* TS of the gas-phase protonolysis MoOF4 + (CH3)2NNH2 → MoO(CH3N(CH3)NH)F3 + HF, singlet path: ωB97X-D3(BJ) breaking Mo–F bond length 2.27 Å, Mayer bond order for the Mo-F bond being cleaved 0.36, breaking H–N bond length 1.24 Å, Mayer bond order for the H-N bond being cleaved 0.47, r(Mo–N) for the bond being formed 2.11 Å, Mayer bond order of the developing molybdenum–nitrogen bond 1.18
* amorphous In-Ga-Zn oxide (In:Ga:Zn = 1:4:1), O atom (bonded to 1 Ga and 2 Zn; 2.66 Å from the defect) at an O vacancy holding one H (charge -1; as H on metal; the missing O was bonded to 2 Ga and 1 Zn; nearest metals Ga at 1.5 Å, Ga at 1.5 Å, Zn at 2.1 Å, Zn at 3.5 Å and Zn at 3.6 Å): LAK on r²SCAN geometries (remark: such values missed their lab check; a learned potential made the glass; metals trap two of the electrons, and in HSE06 such forms are almost never as stable as charge +1) oxygen-17 quadrupolar coupling C_Q 2.79 MHz
* clean Al(100) + 6.3 Cl/nm², recoil ejection of AlCl2 from the surface, kick along the outward normal to the group AlCl2 as a whole, which has 2 Al-Cl bonds to the surface and whose Al lies 1.81 Å below the highest atom, 1.27 nm² cell at 0 K: r²SCAN+rVV10 on r²SCAN geometries (remark: the same calculation in r2SCAN missed its lab check on differences between elements' cohesive energies) neutral AlCl2 removal energy at frozen geometry 3.39 eV
* the 180° domain wall on (110) in polar orthorhombic (Pca21) ZrO2, a twin that exchanges a and b, by the operation (b,a,-c): LDA on r²SCAN+rVV10 geometries (remark: not checked against measurements) σDW 498.4 mJ/m², areal energy barrier for the whole domain wall to move by one step, oxygen not leaving its cation tetrahedron 17.8 mJ/m²
* Rh [Fm-3m, cubic], Ge randomly substituted for Rh, 12.0 per 100 lattice sites: DFT (PBEsol) density 12.2 g/cm3, volume change relative to the perfect crystal with the same number of lattice sites (uncertainty at least 0.5 percentage points) 0.8 %
* Ni3Si [Pm-3m, cubic], vacancy-mediated migration of tantalum, on Ni's site, paired with a vacancy of Ni: PBEsol on r²SCAN geometries (remark: not checked against measurements) solute–vacancy binding energy (positive = attractive) 0.31 eV
* substitutional N on an O site near the amorphous HfO2/amorphous InGa3Zn2O8 interface, 1.5 Å into the amorphous InGa3Zn2O8 from interface 1, at a site bonded to 2 Ga + 1 Hf: hybrid DFT (HSE06) (remark: one site in one model; shallow levels aren't counted; a nearby site is lower; a lower state of another sort isn't counted; includes a wider rearrangement of the stack; a more oxidized form may be more stable; its depth differs with its charge) thermodynamically stable charge state with EF at the valence band maximum of amorphous InGa3Zn2O8 5 e, q(EF = E_CBM), a-InGa3Zn2O8 -1 e
* formation of CH2OH* and H* from CH3OH* on the Ru(10-15) slab with Cp preadsorbed at a surface density of 1.8 nm⁻², 1.69 nm² cell: rev-vdW-DF2 (remark: this method missed its lab check on clean surfaces' barriers; the barrier may be too high, as the path starts above the reactants' lowest state; the clean surface's cell may differ in width) transition-state destabilization relative to the clean surface, both energies referenced to the gas (positive = less stable) 0.48 eV
* gas-phase protolysis Cu(P(CH3)3)Cp + N2H4 → Cu(P(CH3)3)(NH2NH) + CpH: r²SCAN-D4//ωB97X-D3(BJ) (remark: the same calculation in ωB97M-V missed its lab check on activation energies; the saddle lies below the separated products) activation enthalpy ΔH‡ at 298 K for the singlet pathway from isolated reactants 75.2 kJ mol⁻¹
* parallel bilayer of WSi2N4 in AbBcBbA AbBcBbA stacking, at -4% biaxial strain, sites lettered from the bottom, anions in capitals: DFT (LDA) (remark: not checked against measurements) energy vs. the AbBcBbA BcCaCcB stacking 30.50 meV per unit cell, vdW gap d_vdW (atomic plane to atomic plane) 3.522 Å
* bare TiN(100) surface, F atom (bonded to C) of intact adsorbed CF, coverage 0.86 per nm²: PBEsol ΔSCF on r²SCAN+rVV10 geometries (remark: its lab check passed, but had no case like this; at best metastable, as a reacted form is lower) F 1s BE (vs. EF, one-point calibration to experiment) 685.53 eV
* 5-fold site on the ScF3(100) surface, reaction Sc(CH3COO)3* → Sc vacancy + Sc(CH3COO)3(g) at a top Sc atom (originally bonded to 5 F), 1.62 nm² cell: HSE06-D3(BJ)//r²SCAN+rVV10 (remark: not checked against measurements; a state may be metastable; includes a rearrangement of the surface; the vacancy's form may be peculiar to r2SCAN+rVV10) energy change on desorption of the etch product 5.90 eV
* cubic AlSb, hydrogen on the antimony site, neutral, H relaxed off the site, like an interstitial beside a vacancy, 1e20 defects/cm³: r²SCAN + T-matrix and Boltzmann transport (remark: this method missed its lab check; rough, as an atom is too loosely held to be harmonic) reduction in lattice thermal conductivity at 300 K 82 %, defect contribution to the thermal resistivity at 300 K 73 m K/kW
* H-terminated Si(110) (one H per surface Si atom), etch step (*Si)(*SiH)2SiH + H2O(g) + H2O(g) → (*SiH)2SiH(OH) + *SiH + H2O(g) (H2O breaking the Si-Si back bond, with a second H2O as the proton's relay), 1.25 nm² cell: HSE06-D3(BJ)//r²SCAN+rVV10 with a ωB97M-V cluster correction (remark: not checked against measurements) total binding energy of the two coadsorbed reactants relative to the free molecules and surface (negative if bound) -0.50 eV, ΔE (separated reactants → separated products) -0.21 eV, final-state energy relative to the separated reactants (products still adsorbed) -0.54 eV, E_des of the gaseous product 0.33 eV
* Co [P63/mmc, hexagonal], freestanding 0.79-nm-thick (0001)-oriented thin film, 4 atomic layers, with 9.6 H atoms/nm² adsorbed in an ordered layer on the top face, 300 K, current along [1-100]: r²SCAN on rescaled PBEsol geometries (remark: not checked against measurements; for the clean film: a lower magnetic state may have been missed) fraction of the adsorbate-free film's ballistic conductance along the same lattice direction 0.887
* diffusion of the pair of substitutional S and a vacancy on Ni sites along the Σ9 (221)[1-10] symmetric tilt grain boundary in CsCl-type NiAl: DFT (r2SCAN) (remark: not checked against measurements) point-defect segregation energy from bulk NiAl (negative if exothermic) -1.46 eV